{"compound": "gallium nitride (GaN)", "system": "Ca at the Ga position next to B at the Ga position, charge 0, spin 1/2, about Cs symmetry, nucleus: Ga with 4 N at 1.95 Å, 3.46 Å from the atom with the most spin", "method": "HSE06", "quadrupole coupling eQVzz/h of ⁶⁹Ga [MHz]": 1.30, "field-gradient asymmetry η": 0.23, "net spin on the atom (in its Voronoi cell) [electrons]": -0.002, "net s spin on the atom (in its PAW sphere) [electrons]": -0.001, "net p spin on the atom (in its PAW sphere) [electrons]": -0.001}